Calculated properties

La3Au2N (C2/c, No. 15) was studied in r2SCAN meta-GGA, where its average La Bader charge equals 1.55 e, its average Au Bader charge equals -1.47 e and its average N Bader charge equals -1.71 e.

Within r2SCAN meta-GGA, NiRh12Ir3 (P4/mmm, No. 123) is found to have an average Ni Bader charge of 0.25 e, an average Rh Bader charge of 0.02 e and an average Ir Bader charge of -0.16 e.

ordered Hf0.5Zr1.5Ag (P4mm, No. 99) was studied in r2SCAN meta-GGA, where its average Ag Bader charge equals -1.20 e.

Within r2SCAN meta-GGA, CoP2 (P21/c, No. 14) is found to have an average Co Bader charge of 0.19 e and an average P Bader charge of -0.10 e.

Mn2NiPt9 (P4/mmm, No. 123) was studied in r2SCAN meta-GGA, where its average Mn Bader charge equals 1.13 e, its average Ni Bader charge equals 0.55 e and its average Pt Bader charge equals -0.31 e.

Within r2SCAN meta-GGA, Pd7AuGe2 (I4/mmm, No. 139) is found to have an average Pd Bader charge of -0.13 e, an average Au Bader charge of -0.19 e and an average Ge Bader charge of 0.56 e.

Within r2SCAN meta-GGA, SrBiCuS3 (Pnma) is found to have an average Sr Bader charge of 1.53 e, an average Bi Bader charge of 1.39 e, an average Cu Bader charge of 0.42 e and an average S Bader charge of -1.11 e.

Within r2SCAN meta-GGA, PdPtCuAg (R3m) is found to have an average Pd Bader charge of -0.18 e, an average Pt Bader charge of -0.28 e, an average Cu Bader charge of 0.30 e and an average Ag Bader charge of 0.16 e.

YCo2NiGa4 (R-3m, No. 166) was studied in r2SCAN meta-GGA, where its average Y Bader charge equals 1.65 e, its average Co Bader charge equals -0.38 e, its average Ni Bader charge equals -0.38 e and its average Ga Bader charge equals -0.13 e.

Within r2SCAN meta-GGA, HoCd2 (P6/mmm, No. 191) is found to have an average Ho Bader charge of 1.42 e and an average Cd Bader charge of -0.71 e.

Within r2SCAN meta-GGA, Ruddlesden–Popper Na2Gd2Ti3O10 is found to have an average Na Bader charge of 0.89 e, an average Gd Bader charge of 2.21 e, an average Ti Bader charge of 2.31 e and an average O Bader charge of -1.31 e.

Within r2SCAN meta-GGA, Pt4Cu3 (R3) is found to have an average Pt Bader charge of -0.28 e and an average Cu Bader charge of 0.37 e.

LaBC (P212121, No. 19) was studied in r2SCAN meta-GGA, where its average La Bader charge equals 1.55 e, its average B Bader charge equals 0.88 e and its average C Bader charge equals -2.43 e.

TaP4 (C2/c, No. 15) was studied in r2SCAN meta-GGA, where its average Ta Bader charge equals 1.42 e and its average P Bader charge equals -0.35 e.

Ni2RhCu (P4/mmm, No. 123) was studied in r2SCAN meta-GGA, where its average Ni Bader charge equals 0.08 e, its average Rh Bader charge equals -0.16 e and its average Cu Bader charge equals 0.01 e.

Rb3Bi2ScS6 (C2/m, No. 12) was studied in r²SCAN+rVV10, where its average Rb Bader charge equals 0.80 e, its average Bi Bader charge equals 1.38 e, its average Sc Bader charge equals 1.90 e and its average S Bader charge equals -1.18 e.

Within r²SCAN+rVV10, KAgCd2Cl6 (C2/c, No. 15) is found to have an average K Bader charge of 0.86 e, an average Ag Bader charge of 0.59 e, an average Cd Bader charge of 1.18 e and an average Cl Bader charge of -0.64 e.

Within r2SCAN meta-GGA, ordered MgAuSb0.5As0.5 (Pm, No. 6) is found to have an average Mg Bader charge of 1.65 e, an average Au Bader charge of -1.29 e, an average Sb Bader charge of -0.21 e and an average As Bader charge of -0.50 e.

Within r²SCAN+rVV10, ordered Hf0.5Zr0.5Se3 (Pm, No. 6) is found to have an average Hf Bader charge of 2.04 e, an average Zr Bader charge of 1.96 e and an average Se Bader charge of -0.67 e.

Within r2SCAN meta-GGA, Pt2RhAl (Fmmm, No. 69) is found to have an average Pt Bader charge of -0.87 e, an average Rh Bader charge of -0.46 e and an average Al Bader charge of 2.20 e.

Within r2SCAN meta-GGA, Ge3Se2S (C2/m, No. 12) is found to have an average Ge Bader charge of 0.77 e, an average Se Bader charge of -0.72 e and an average S Bader charge of -0.88 e.

Within r2SCAN meta-GGA, RbHgBeF6 (C2, No. 5) is found to have an average Rb Bader charge of 0.94 e, an average Hg Bader charge of 1.60 e, an average Be Bader charge of 1.78 e and an average F Bader charge of -0.72 e.

Within r2SCAN meta-GGA, HoCuGe (P63/mmc, No. 194) is found to have an average Ho Bader charge of 1.64 e, an average Cu Bader charge of -0.47 e and an average Ge Bader charge of -1.17 e.

LiLaSb2 (P4/nmm, No. 129) was studied in r²SCAN+rVV10, where its average Li Bader charge equals 0.85 e, its average La Bader charge equals 1.54 e and its average Sb Bader charge equals -1.20 e.

Within r²SCAN+rVV10, BeAsBr (Cmcm) is found to have an average Be Bader charge of 1.63 e, an average As Bader charge of -0.81 e and an average Br Bader charge of -0.82 e.

Within r2SCAN meta-GGA, Ho2SiO4Se (Pbcm, No. 57) is found to have an average Ho Bader charge of 2.17 e, an average Si Bader charge of 3.30 e, an average O Bader charge of -1.60 e and an average Se Bader charge of -1.27 e.

C10H6N8 (P21/c) was studied in r²SCAN+rVV10, where its average C Bader charge equals 0.68 e, its average H Bader charge equals 0.10 e and its average N Bader charge equals -0.92 e.

LiMnInF6 (P42nm, No. 102) was studied in r²SCAN+U, where its average Li Bader charge equals 0.93 e, its average Mn Bader charge equals 1.66 e, its average In Bader charge equals 2.20 e and its average F Bader charge equals -0.80 e.

Within r²SCAN+rVV10, Ti2IrSe6 (C2/m, No. 12) is found to have an average Ti Bader charge of 1.68 e, an average Ir Bader charge of 0.14 e and an average Se Bader charge of -0.58 e.

Within r2SCAN meta-GGA, MgHf8 (I4/mmm) is found to have an average Mg Bader charge of 1.44 e and an average Hf Bader charge of -0.16 e.

Bi5Sb3 (Cm, No. 8) was studied in r²SCAN+rVV10, where its average Bi Bader charge equals 0.14 e and its average Sb Bader charge equals -0.23 e.

YbRe2 (P63/mmc, No. 194) was studied in r2SCAN meta-GGA, where its average Yb Bader charge equals 1.38 e and its average Re Bader charge equals -0.69 e.